First-principles data

## gas-phase AsH₂(CF₃) fragmenting into AsH(CF₃) and atomic hydrogen
CCSD(T)//ωB97X-D3(BJ) results
remark: not checked against measurements
BDE(0 K): 3.13 eV

## amorphous Ga-Zn oxide (Ga:Zn = 1:5), O atom (bonded to 1 Ga and 3 Zn at 1.90 to 2.03 Å), defect-free, quenched sample 2
r2SCAN results
remark: such values missed their lab check; a learned potential made the glass
C_Q(¹⁷O): -2.88 MHz
EFG asymmetry parameter η: 0.11

## a-Ga-Zn-O (Ga:Zn = 2:1) containing an H_i defect, 168-atom sample no. 7, Fermi level at the conduction band minimum, against ½H2
HSE06 results
remark: a learned potential made the glass; the activation energy is too high, to judge by measurements
ΔEf(min) + ΔEm(long-range) for charge state +1: 0.93 eV

## P42/nmc-phase ZrO₂ with 6.25% La cation substitution, charge-compensated by vacancies on 1.56% of O sites, plus uncompensated vacancies on another 1.56% of O sites, stress-free, one quasi-random Zr30La2O62 cell
r2SCAN results
remark: the same calculation in r2SCAN+rVV10 missed its lab check
energy relative to the polar o-phase (Pca2_1): -4.3 meV per formula unit

## outward diffusion of N at the Rh(111) surface, the most weakly bound atom of an adsorbed layer of 5.3 N atoms/nm² (3 per cell), with the others left on the surface, from its most stable site up to 2.15 Å deep to that on the surface
r2SCAN+rVV10 + harmonic transition-state theory on rescaled rev-vdW-DF2 geometries and vibrations results
remark: not checked against measurements; the slab may have a lower magnetic state
log10 of the rate coefficient in 1/s at 200 °C: 6.1
log10 of the rate coefficient in 1/s at 300 °C: 7.3
log10 of the rate coefficient in 1/s at 400 °C: 8.2

## bare TiSi₂(001) in the C54 phase, MoO2Cl2 adsorbed on a full inhibitor layer of aniline (bound by aniline → C6H6N* + H*; 4.5 per nm²), less one molecule per cell,, 1.57 nm² cell, gas at 10 Pa
transition-state theory on rev-vdW-DF2//r2SCAN+rVV10 results
remark: not checked against measurements; the slab has a lower form; with estimated vibrations
lg θeq for molecular adsorption at 400 °C, with no reactions considered: -8.1

## gas-phase dissociative ionization e⁻ + TaMeCl4 → TaMeCl3⁺ + Cl + 2 e⁻
B2GP-PLYP-D3(BJ)//ωB97X-D3(BJ) results
remark: not checked against measurements
thermodynamic energy threshold E_thr at 0 K: 10.65 eV

## a free-standing (111) film of 5 cation layers cut from polar orthorhombic (Pca21) Hf0.5Zr0.5O2, polar axis c, Hf and Zr in alternate planes, bare
LDA on r2SCAN+rVV10 geometries results
remark: not checked against measurements
energy of the parent bulk crystal relative to the bulk monoclinic (P21/c) phase: 43.3 meV per cation
difference in vacuum energy level, positively poled face minus negatively poled face: -1.74 eV

## La/W co-substituted rutile TiO₂ (2 La and 1 W per 8 f.u., each replacing one Ti), lowest arrangement found, stress-free, space group P1, the ideal rutile cell's axes a ≤ b, single domain at 0 K and fixed strain
LDA results
remark: the same calculation in r2SCAN+rVV10 missed its lab check; the rutile cell is partly reconstructed; undoped rutile TiO2 comes out much too soft
avg. static dielectric constant κ: 25.7
static relative permittivity along the a axis: 27.3
static εr along b: 28.0
zero-frequency relative permittivity for E ∥ c: 21.9

## the aqueous cleavage of the Si-O bond of Si(CH3)-O at a corner of the cage Si4O6, whose other corners bear H (a cluster model of a low-k organosilicate) by OH⁻, 3 further explicit waters, etchant at 1 mol/L, an alternative to the lowest path found, direct path with no adduct
LC-ωPBE-D3(BJ)/SMD//B3LYP-D4 results
remark: this method missed its lab check
ΔG‡(25 °C, largest rise from reactants or any earlier minimum): 71.8 kJ mol⁻¹

## gas-phase dissociative ionization e⁻ + HfI(NMe2)2 → Hf(NMe2)2⁺ + I + 2 e⁻
r2SCAN-D4//ωB97X-D3(BJ) results
remark: not checked against measurements
thermodynamic energy threshold E_thr at 0 K: 9.56 eV

## monoclinic gallium oxide, lithium substitutional on gallium neighboring hydrogen in an interstitial position, charge +1, at a 4-fold site of Ga, Cs symmetry, local vibrational mode: the highest of 2 found about its light atoms, mainly a stretch of O-H
HSE06 at r2SCAN's lattice results
remark: further local modes may be missing
mode frequency (harmonic): 3740 1/cm